Calculated properties

Calculations on La2NiIn in Cmcm, orthorhombic with r²SCAN (remark: the magnetic order is undecided) yield a magnetization M of 0.2 μ_B/atom. With r²SCAN, we obtain for ZrTa2B6 in P6/mmm, hexagonal a magnetization M of 0.0 μ_B/atom. Calculations on CsNaPd4As4 in P4/mmm, tetragonal with r²SCAN yield a magnetization M of 0.0 μ_B/atom. Calculations on RbBF4 in Pnma with r²SCAN yield a magnetization M of 0.0 μ_B/atom.